Simulation summary

a normally bonded Ge-Ge pair close to the interface in GeO₂-on-Ge(001) model 2 (0.0 Å into the Ge from interface 1, total charge +1, reaction: Ge-H-Ge → Ge-Ge + H on a nearby anion) was studied in r2SCAN + transition-state theory with a kT/h prefactor (remark: one path at one site in one model; not checked against measurements), where its log10 of the zero-point-corrected forward rate per second (at 125 °C) equals -2.7 and its log10 of the zero-point-corrected forward rate per second (at 400 °C) equals 3.9.

Within r2SCAN + transition-state theory with a kT/h prefactor, a Si dangling bond (backed by two Si and one O) near the interface of HfO2/SiO2 on Si(001) (model 2) (0.5 Å into the Si from interface 4, the lower (001) face of Si against SiO2, total charge 0, reaction: Si-H → H in one of that atom's back bonds) (remark: one path at one site in one model; the same calculation in HSE06 missed its lab check) is found to have a log10 of the zero-point-corrected forward rate per second (at 125 °C) of -11.0 and a log10 of the zero-point-corrected forward rate per second (at 400 °C) of -1.0.

Within HISS + transition-state theory with a kT/h prefactor, a near-interface C dangling bond backed by three Si, SiO₂ on the polar faces of 4H-SiC, model 3 (0.8 Å into the 4H-SiC from interface 2, the C face, (000-1), of 4H-SiC against SiO2, total charge 0, reaction: C• + H2 → C-H + H) (remark: one path at one site in one model; the same calculation in HSE06 missed its lab check) is found to have a log10 of the zero-point-corrected forward rate per second (at 125 °C) of 10.6, a log10 of the zero-point-corrected forward rate per second (at 400 °C) of 11.8, a log10 of the zero-point-corrected reverse rate per second (at 125 °C) of 9.2 and a log10 of the zero-point-corrected reverse rate per second (at 400 °C) of 10.9.